crystal & case & functional & remark & energy relative to 2 perovskite BaTiO3 + 1 rock-salt BaO [meV per formula unit] \\
\hline
Ruddlesden-Popper form of Ba$_{3}$Ti$_{2}$O$_{7}$ & stress σ = 0 & LDA & not checked against measurements & -409.4 \\